Computed values

Task: estimate the PBE0-D3(BJ) on r²SCAN+rVV10 geometries result for one CO molecule in amorphous GeSe2 (remark: not checked against measurements; a learned potential made the glass; in some cells a lower path may be missing, or one of the path's saddles is unconfirmed, so the barrier may be too low, or what the saddle joins is unconfirmed, or the top is approximate, as no saddle converged).
Answer: median of ETS − E_gas for permeation over 5 cells (TS: highest point of the easiest path through the glass, gas: free-gas reference state) 0.49 eV

Task: estimate the HSE06-D3(BJ)//r²SCAN+rVV10 result for the reaction O-Zr(C5H5)(NMe2)2* + H2 → O-ZrH(C5H5)(NMe2)* + HNMe2 (co-reactant's ligand exchange; following O-H* + ZrCp(NMe2)3 → O-Zr(C5H5)(NMe2)2* + HNMe2; the grafted Zr is bonded to one O of the surface) on SiO2(101) (α-cristobalite, 4.9 single silanols/nm²) (1.63 nm² cell) (remark: r2SCAN+rVV10 missed its lab check on barriers; includes a rearrangement after desorption).
Answer: overall energy barrier including desorption (largest rise from any state to a subsequent one) 1.01 eV

Task: estimate the RPBE at r²SCAN's lattice result for a complex of a substitutional Al dopant and a Li interstitial in silicon-I (charge 0, C3v symmetry).
Answer: Li–Al bond length at the defect (64-site supercell, single k-point) 2.446 angstrom and mean bond length d_Al–Si from the defect Al to its 4 nearest Si atoms (64-atom host supercell, 1×1×1 k-mesh) 2.433 angstrom

Q: What does PBEsol on rescaled r²SCAN geometries give for (110) cleavage of intermetallic CuZn in Pm-3m (cut between atomic planes 2.06 Å apart, with Cu and Zn outermost on both sides) (remark: not checked against measurements)?
A: The relaxed work of separation W_sep in the 1×1 surface cell (both surfaces combined) is 2.76 J m⁻², the unrelaxed work of separation (both surfaces combined) is 2.82 J m⁻² and the peak cohesive stress in unrelaxed cleavage, approximated by the stress at r2SCAN's peak-stress opening is 19.8 GPa.

Q: What does PBEsol on HSE06 geometries give for Ga on Si's site next to interstitial O in 4H-SiC in P63mc (4H polytype, charge 0, spin 1/2, on the quasi-cubic site of Si, about Cs symmetry, nucleus: Si with 1 O at 1.65 Å and 3 C at 1.84 to 1.85 Å, 2.63 Å from the atom with the most spin)?
A: The N↑ − N↓ in the atom's Voronoi cell is 0.016 electrons.

Q: What does DFT (r2SCAN) give for substitutional Sc on the Sn site in rutile tin dioxide (net spin 2 μB at charge +1 and 1 μB at charge 0) (remark: a lower electronic state was found; one charge would lose its carrier to a band; depends on the cell's size; such barriers missed their lab check, and real ones can be far lower)?
A: The classical barrier to hole trapping by the defect in charge state 0, from configuration-coordinate curves is 0.33 eV and the Marcus barrier for hole capture in charge state 0 is 0.33 eV.

Task: estimate the RPBE result for a single Al adatom at a close-packed step on the Au(100) surface (remark: a lower site may have been missed).
Answer: energy change for attachment to the step from the lower terrace, relative to the terrace site -0.038 eV

Task: estimate the DFT (r2SCAN) result for S bound to the C vacancy in WC (tungsten carbide) in P-6m2 (S next to 6 W and 8 C) (remark: not checked against measurements).
Answer: interstitial S–vacancy binding energy without zero-point correction (positive = attractive) 7.68 eV and ZPE-corrected binding energy of interstitial sulfur to the vacancy (positive for attraction) 7.67 eV